Computed values

Nb6InS8 (P3) was studied in HSEsol, where its density of states within about 0.4 eV of the Fermi energy equals 0.178 states/eV per atom.